Computed values

Si3Ge in P-4m2; PET-MAD-S 1.6 (machine-learned potential); Debye characteristic temperature from elastic data: 490.2 K
Ta$_3$VO$_8$ in #21; SevenNet-0 (machine-learned potential) (remark: doubtful: it relaxed to a cell whose proportions differ from the given one's by over 8%); Debye characteristic temperature from elastic data: 272.6 K
Na2ClF in P4/mmm; MACE-MPA-0 (machine-learned potential); Debye characteristic temperature from elastic data: 345.5 K
Ti2SnGeO8 in Immm; MACE-MPA-0 (machine-learned potential); Debye characteristic temperature from elastic data: 648.4 K
In$_4$PAs$_3$ in #38; PBEsol (remark: doubtful); Debye characteristic temperature from elastic data: 230.6 K
Cs2MnH3F3 in Fmm2; PET-OMat-S+D3(BJ) (machine-learned potential); Debye characteristic temperature from elastic data: 151.7 K
Al2SnO5 in Cmcm; rigid-ion Morse (force field); Debye characteristic temperature from elastic data: 628.7 K
In$_3$P$_2$As in #44; PBE; Debye characteristic temperature from elastic data: 271.3 K
Al$_4$As$_3$PO$_{16}$ in #82; MACE-MPA-0+D3(BJ) (machine-learned potential); Debye characteristic temperature from elastic data: 341.9 K
GaAl$_3$As$_2$P$_2$ in #6; PBEsol; Debye characteristic temperature from elastic data: 421.3 K
zinc blende SiGe; GFN1-xTB (tight binding); Debye characteristic temperature from elastic data: 383.3 K
In$_2$GaSb$_3$ in #44; MACE-MPA-0 (machine-learned potential); Debye characteristic temperature from elastic data: 198.7 K
LiSbSeS in #9; PET-OMat-S (machine-learned potential); Debye characteristic temperature from elastic data: 206.2 K
BaSrZrTiO$_6$ in #25; rigid-ion Morse (force field) (remark: doubtful); Debye characteristic temperature from elastic data: 570.6 K
MgHfTiO5 in Amm2; MACE-MPA-0+D3(BJ) (machine-learned potential); Debye characteristic temperature from elastic data: 498.7 K
In$_3$PSb$_2$ in #44; SevenNet-0 (machine-learned potential); Debye characteristic temperature from elastic data: 161.8 K
ScAl2InO6 in R3; SevenNet-l3i5 (machine-learned potential); Debye characteristic temperature from elastic data: 653.9 K
AuCo$_3$Sn$_4$ in #10; PET-OMat-S (machine-learned potential); Debye characteristic temperature from elastic data: 252.9 K
In3PAs2 in C2; SevenNet-l3i5+D3(BJ) (machine-learned potential); Debye characteristic temperature from elastic data: 240.6 K
MnTaO4 in C2/m; PET-OMat-S (machine-learned potential); Debye characteristic temperature from elastic data: 427.4 K
Ca$_2$Ir$_2$S$_5$O in #38; SevenNet-l3i5 (machine-learned potential); Debye characteristic temperature from elastic data: 218.9 K
Si$_3$GeC$_2$ in #9; PBEsol; Debye characteristic temperature from elastic data: 771.4 K
La2TaNbO8 in P2; MACE-MPA-0 (machine-learned potential); Debye characteristic temperature from elastic data: 395.2 K
CuAu-I AlGaAs$_2$; MACE-MPA-0 (machine-learned potential); Debye characteristic temperature from elastic data: 325.1 K
CsKSe$_3$ in #8; PET-OMat-S+D3(BJ) (machine-learned potential); Debye characteristic temperature from elastic data: 139.6 K
SnSiO$_4$ in #4; MACE-MPA-0 (machine-learned potential); Debye characteristic temperature from elastic data: 367.2 K
SnGe$_2$W$_3$O$_{15}$ in #8; SevenNet-l3i5 (machine-learned potential); Debye characteristic temperature from elastic data: 448.2 K
Hg$_7$Se$_2$Te$_5$ in #8; MACE-MPA-0+D3(BJ) (machine-learned potential); Debye characteristic temperature from elastic data: 129.7 K
L12 CuNi$_3$; PET-OMat-S (machine-learned potential); Debye characteristic temperature from elastic data: 442.3 K
In3GaSb4 in P-43m; PBEsol (remark: doubtful: the k-mesh, or the interpolation on it, may be too coarse); Debye characteristic temperature from elastic data: 168.1 K
Zn$_5$HgS$_6$ in #6; Stillinger-Weber (force field); Debye characteristic temperature from elastic data: 282.9 K
HfMoN$_2$ in #187; PBE; Debye characteristic temperature from elastic data: 592.3 K